formula	system	functional	remark	result
amorphous SiO<sub>2</sub> with 4.1 OH per 100 Å² of surface	reaction [C5H7O2]* + MoO2Cl2 → Cl* + [C5H7O2]MoO2Cl* at a full inhibitor layer of acetylacetone (enol) (bound by Hacac → C5H7O2* + H*; 0.7 per nm²), 10 Pa gas pressure, 1.45 nm² cell	transition-state theory on HSE06-D3(BJ)//r2SCAN+rVV10	not checked against measurements; one patch of a glass that a learned potential made; the product can fall back, so it assumes a further step that takes 1 s; the slab has a lower form; with estimated vibrations	log10 of net reaction events per site per second at 250 °C, disregarding competing reactions -18.3; log10 of net reaction events per site per second at 400 °C, disregarding competing reactions -17.3; log10 of net reaction events per site per second at 550 °C, disregarding competing reactions -16.5
amorphous Al<sub>2</sub>O<sub>3</sub> with 7.2 OH per 100 Å² of surface	reaction O-H* + HfCp2Cl2 → O-Hf(C5H5)Cl2* + CpH (HfCp2Cl2 = dichlorobis(cyclopentadienyl)hafnium), 10 Pa gas pressure, 1.11 nm² cell	transition-state theory on rev-vdW-DF2//r2SCAN+rVV10	this method missed its lab check on sticking probabilities; one patch of a glass that a learned potential made; the slab has a lower form; with estimated vibrations	log10 of net reaction events per site per second at 150 °C, disregarding competing reactions 1.4; log10 of net reaction events per site per second at 250 °C, disregarding competing reactions 0.7; log10 of net reaction events per site per second at 350 °C, disregarding competing reactions 0.2; log10 of net reaction events per site per second at 450 °C, disregarding competing reactions -0.1
β-Si<sub>3</sub>N<sub>4</sub>(0001) surface terminated with 6.0 OH nm⁻² and 6.0 NH nm⁻²	reaction N-H* + HfI4 → N-HfI3* + HI, 10 Pa gas pressure, 1.50 nm² cell	transition-state theory on r2SCAN+rVV10	this method missed its lab check on sticking probabilities; includes a surface proton's move; other bonds change too; the saddle may be that of another motion; the slab has a lower form; with estimated vibrations	log10 of net reaction events per site per second at 150 °C, disregarding competing reactions -14.4; log10 of net reaction events per site per second at 250 °C, disregarding competing reactions -9.6; log10 of net reaction events per site per second at 350 °C, disregarding competing reactions -8.1; log10 of net reaction events per site per second at 450 °C, disregarding competing reactions -7.1
bare Ru(0001)	reaction [C5H14NSi]* + Ti(NMe2)4 → NMe2* + [C5H14NSi]Ti(NMe2)3* (Ti(NMe2)4 = tetrakis(dimethylamido)titanium) at a full inhibitor layer of (dimethylamino)trimethylsilane (bound by SiMe3(NMe2) → SiC5H14N* + ½ H2; 1.9 per nm²), 1.57 nm² cell, gas at 10 Pa	transition-state theory on optB88-vdW//r2SCAN+rVV10	not checked against measurements; from a constrained structure, not a true saddle; with estimated vibrations	log10 of net reaction events per site per second at 150 °C, disregarding competing reactions -23.0; log10 of net reaction events per site per second at 250 °C, disregarding competing reactions -20.0; log10 of net reaction events per site per second at 350 °C, disregarding competing reactions -19.0
bare W(110)	reaction Hf(NMe2)4 → C8H23HfN4* + H* (by C-H scission; Hf(NMe2)4 = tetrakis(dimethylamido)hafnium) at a full inhibitor layer of (dimethylamino)trimethylsilane (bound by SiMe3(NMe2) → SiC5H14N* + ½ H2; 2.0 per nm²), 1.48 nm² cell, gas at 10 Pa	transition-state theory on r2SCAN+rVV10	not checked against measurements; an unconfirmed saddle; assumes that the H is carried off; the inhibitors move aside, over an unknown barrier; with estimated vibrations	log10 of net reaction events per site per second at 150 °C, disregarding competing reactions -7.4; log10 of net reaction events per site per second at 250 °C, disregarding competing reactions -7.3; log10 of net reaction events per site per second at 350 °C, disregarding competing reactions -7.2